DFT results

crystal, symmetry, theory, computed band gap [eV]
ordered Mg0.4Cd0.2Zn0.4Te, I-4m2, PBEsol+D3(BJ), 1.40
La3RuPb, Pm-3m, HSE06, 0.00